Formula	Symmetry	Method	Calculated band gap including spin-orbit coupling [eV]
Sr$_3$La$_3$YTe$_8$	R$\bar{3}$m, rhombohedral	HSE06	0.00
RaMgGe	P4/nmm, tetragonal	HSE06	0.00
Ag2Au3Sn2	C2/m	r²SCAN	0.00
Y4InTe2	Cmcm	r2SCAN+rVV10	0.00
Y$_2$Ir$_9$B$_6$	P6/mmm, hexagonal	r²SCAN	0.00
CaPtInSn	Cmc2$_1$, orthorhombic	r²SCAN	0.00
Ca$_4$AgAuN	Cmcm, orthorhombic	r²SCAN	0.00
UGeO4	I41/a	r2SCAN+U	1.44